Calculated properties

With r²SCAN+rVV10, we obtain for ammonium tetraborohydridoaluminate (NH4Al(BH4)4) (Fddd, No. 70) an average on-site force constant of N of 1036 N/m, an average on-site force constant of H of 168 N/m, an average on-site force constant of Al of 235 N/m and an average on-site force constant of B of 510 N/m.
With r²SCAN+rVV10, we obtain for ordered GaSb0.75As0.25 (I-42m, No. 121) (at 300 K) an ω at 50% κ_ph accumulation of 41 cm-1 and an ω at 90% κ_ph accumulation of 95 cm-1.